When a barium-for-potassium substitution (BaK) in potassium uranate (I4/mmm) (in the growth limit that most favours this defect) is calculated with r2SCAN with HSE06 band edges (remark: further charges may be stable), the defect formation energy at the valence band maximum (q = 0) is 0.14 eV.

We ran r2SCAN with spin–orbit coupling on NiPd2Ag (P4/mmm) and found that its orbital moment of Pd for c-axis magnetisation is 0.028 μ_B and its palladium orbital moment m$_{orb}$ for S ∥ a is 0.028 μ_B.

We ran r2SCAN with spin–orbit coupling on electrons in Y2WO6 (P212121) (remark: The electrons are so heavy that they may hop rather than move in bands, which the calculation assumes) and found that its thermopower S with 1e+18 carriers/cm³ at 300 K is -652 μV/K, its thermopower S with 1e+19 carriers/cm³ at 300 K is -453 μV/K, its thermopower S with 1e+20 carriers/cm³ at 300 K is -255 μV/K and its thermopower S with 1e+21 carriers/cm³ at 300 K is -64 μV/K.

We ran r2SCAN+rVV10 with HSE06 band edges on an indium interstitial ($\mathrm{In_{i}}$) in ordered In$_{0.875}$Ga$_{0.125}$P (F-43m) (remark: further charges may be stable) and found that its zero-phonon line for electron capture in charge state +2 is 0.90 eV, its E$_{rel}$ (e⁻ capture at q = +2) is 0.14 eV, its peak photon energy emitted if electron capture by the +2 charge state is radiative is 0.76 eV and its full width at half maximum of the emission band at 300 K for electron capture at charge +2 is 0.20 eV.

When the junction between Al$_{0.0625}$Ga$_{0.9375}$N and In$_{0.1875}$Al$_{0.8125}$N, (0001) orientation, at the in-plane lattice constant of GaN is calculated with HSE06 with spin–orbit coupling (remark: this method failed a lab check: barrier for holes), the valence band offset E$_{v}$(first layer) − E$_{v}$(second layer) is 0.330 eV.

We ran HSE06 with spin–orbit coupling on holes in LaCuSi (P63/mmc) and found that its thermopower S with 1e+21 carriers/cm³ at 900 K is -13 μV/K.

We ran r2SCAN with spin–orbit coupling on MnP-type iron arsenide and found that its iron orbital moment m$_{orb}$ for S ∥ a is 0.055 μ_B.

We ran r2SCAN on Sn$_{4}$Pd$_{2}$Ir$_{2}$La$_{3}$ (Immm) and found that its EFG tensor eigenvalue V$_{zz}$ for Ir is -5.44 ×10²¹ V/m², its asymmetry parameter η of the Ir EFG tensor is 0.60, its abs(C$_{Q}$) for Ir is 107 MHz and its frequency of the uppermost Ir NQR line is 56.8 MHz.

We ran r2SCAN on Ir$_{3}$RuCa$_{2}$Ge$_{4}$ (P-4m2) and found that its frequency of the uppermost Ru NQR line is 21.0 MHz.

When a manganese-for-vanadium substitution ($\mathrm{Mn_{V}}$) in vanadium pentoxide (Cc) (Wyck. 4a, frac. coords. 0 0.13 0) is calculated with r2SCAN with HSE06 band edges, the PL band width W(300 K) for hole capture by the +1 state is 0.62 eV.

We ran r2SCAN with spin–orbit coupling on IrRh$_{4}$Mn (Cmmm) and found that its magneto-crystalline anisotropy energy density K$_{MCA}$ is 1.51 MJ/m³, its magnetic anisotropy ΔE is 0.78 meV per magnetic atom, its magnetocrystalline anisotropy field μ₀H_A is 14 T, its magnetic hardness parameter κ is 4.99 and its theoretical (BH)_max is 15 kJ/m³.

We ran r2SCAN on PtMnHf$_{2}$ (P4/mmm) and found that its abs(C$_{Q}$) for Mn is 1.11 MHz, its frequency of the uppermost Mn NQR line is 0.333 MHz, its EFG tensor eigenvalue V$_{zz}$ for Pt is 13.4 ×10²¹ V/m² and its asymmetry parameter η of the Pt EFG tensor is 0.00.